First-principles data

Compound	Symmetry	Method	Remark	Mixing energy relative to SnGe3Se2Te2 and SnGe3S2Te2 in the R3m structure [meV per atom]
monoclinic Sn2Ge6Se3STe4	Pm	r²SCAN	doubtful: it includes the strain energy of another functional's geometry	0.744
Sn2Ge6SeS3Te4	Pm	GGA-PBEsol	-	7.545